Simulation summary

monoclinic Li2H4TeO6 (space group C2/c) by r²SCAN+D4 => theoretical density 3.73 g/cm^3, formation energy with respect to competing phases -9 meV/atom
monoclinic Li2Ba2Mg2Al2GeSiN8 (space group C2) by r2SCAN => modulus of rigidity 72 GPa, Young's modulus (Y) 179 GPa
hexagonal HfTiN2 (space group P6_3/mmc) by r2SCAN => enthalpy of formation -1.82 eV atom⁻¹
triclinic Ni7IrAs7TeSe8 (space group P1) by OFR2 => net magnetization 0.00 μB/atom